Simulation summary

An interstitial H atom neighboring an interstitial H atom ($\mathrm{H_{i}}$–$\mathrm{H_{i}}$) in hexagonal lanthana (space group P$\bar{3}$m1) (charge -1, spin 1/2, about C2 symmetry, nucleus: La with 7 O at 2.35 to 2.87 Å and 1 H at 2.66 Å, 4.78 Å from the atom with the most spin, mean of 2 alike) was studied in HSE06 (remark: this charge is never the stable one; the isotropic part lacks core polarization), where its lanthanum-139 principal hyperfine constant closest to zero equals 18.1 MHz, its ¹³⁹La A-tensor principal component (intermediate in magnitude) equals 18.1 MHz and its eigenvalue of the ¹³⁹La hyperfine interaction tensor with the largest absolute value equals 27.6 MHz.